Simulation summary

| Crystal | Space group | Theory | Result |
|---|---|---|---|
| BaWS4 | I41/a | r2SCAN+rVV10 | electron density of states mass 3.1 m_e; effective density of conduction states at 300 K 1.4e+20 per cm³; distance to the next conduction band 0.00 eV; hole mass 1.7 m_e; hole density of states mass 3.8 m_e; effective density of valence states at 300 K 1.8e+20 per cm³ |
| orthorhombic VSbS3 | Pnma | r2SCAN+rVV10 | electron density of states mass 2.4 m_e; effective density of conduction states at 300 K 9.2e+19 per cm³; distance to the next conduction band of its spin 0.00 eV; distance to the conduction bottom of the other spin 0.15 eV; hole mass 0.97 m_e; hole density of states mass 0.55 m_e |